zinc-blende BN, B_N center, +1 charge state, S = 1/2, symmetry close to Cs; HSE06 (remark: the ground state is unsure); net unpaired spin on all boron atoms combined: 0.73 electrons; net unpaired spin on all nitrogen atoms combined: 0.27 electrons